{"formula": "the transition state of the gas-phase silylation Hf(N(CH3)2)3Cp + SiH4 → Hf(N(CH3)2)2(SiH3)Cp + HN(CH3)2", "case": "singlet path", "xc": "ωB97X-D3(BJ)", "forming H–N bond length [Å]": 1.10, "MBO(H···N) for the bond being formed": 0.65}
{"formula": "gas-phase addition Mo((CH3)3CN)2Cl2 + N2H4 → Mo((CH3)3CNH)((CH3)3CN)(NH2NH)Cl2", "xc": "ωB97X-D3(BJ)", "internuclear distance R(H-N) of the ruptured bond in the reaction product [Å]": 3.55, "MBO(H···N) for the cleaved bond in the product": 0.00, "newly formed Mo–N bond distance in the product [Å]": 2.04, "Mayer bond order (MBO) of the newly formed Mo–N bond in the product": 1.47, "newly formed H–N bond distance in the product [Å]": 1.02, "Mayer bond order (MBO) of the newly formed H–N bond in the product": 0.93}
{"formula": "the gas-phase reaction MoO2(acac)2 + SiH3NHSiH3 → MoO(N(SiH3)2)(acac)2(OH)", "case": "second reactant: a molecular model of an imide bridge; surface modeled: silicon nitride; acac: acetylacetonate", "xc": "ωB97X-D3(BJ)", "internuclear distance R(H-N) of the ruptured bond in the reaction product [Å]": 3.58, "MBO(H···N) for the cleaved bond in the product": 0.00, "newly formed Mo–N bond distance in the product [Å]": 1.94, "Mayer bond order (MBO) of the newly formed Mo–N bond in the product": 1.06, "newly formed H–O bond distance in the product [Å]": 1.02, "Mayer bond order (MBO) of the newly formed H–O bond in the product": 0.83}
{"formula": "the reactant complex of the gas-phase protolysis W((CH3)3CN)2(N(CH3)2)2 + HCOOH → W((CH3)3CN)2(N(CH3)2)(HCOO) + HN(CH3)2", "case": "singlet", "xc": "ωB97X-D3(BJ)", "H–N separation for the bond created by the reaction [Å]": 1.71, "H-N MBO (bond formed on reaction)": 0.12}
{"formula": "transition state of the gas-phase protolysis Ir(Me-amd)(CO)2 + HCOOH → Ir(HCOO)(CO)2 + HMe-amd", "case": "singlet path; HMe-amd: N,N'-dimethylacetamidine, Me-amd: N,N'-dimethylacetamidinate", "xc": "ωB97X-D3(BJ)", "forming H–N bond length [Å]": 1.11, "MBO(H···N) for the bond being formed": 0.71}
{"formula": "the product complex of the gas-phase protolysis Ta((CH3)3CN)(N(CH3)2)3 + N2H4 → Ta((CH3)3CN)(N(CH3)2)2(NH2NH) + HN(CH3)2", "case": "singlet", "xc": "ωB97X-D3(BJ)", "H–N separation for the bond created by the reaction [Å]": 1.02, "H-N MBO (bond formed on reaction)": 0.95}